First-principles data

- single Cu atom adsorbed at an A-type, square-microfaceted step of Zr(0001): RPBE (remark: the same calculation in r2SCAN+rVV10 missed its lab check on barriers; the slab's magnetism may be an artefact) hopping barrier along the step's foot 0.358 eV